Calculated properties

compound  space group  case  theory  integrated spin magnetization in the atom's Voronoi volume [electrons]
monoclinic HfO2  P21/c  Zr on Hf's site next to a vacancy of O, charge +1, spin 1/2, on the O site with 3 Hf at a mean 2.08 Å, about C1 symmetry, nucleus: Hf with 6 O at 2.03 to 2.16 Å, 4.1 Å from the atom with the most spin  PBEsol on HSE06 geometries  0.167